Calculated properties

We ran DFT-PBEsol on the neutral carbon vacancy (VC) (next to 6 Hf) in Hf3MoC2Si2 (space group P3m1) (supercell size: 32 atoms) and found that its density of states N(E) averaged over approximately EF ± 0.4 eV is 0.373 states/eV per atom.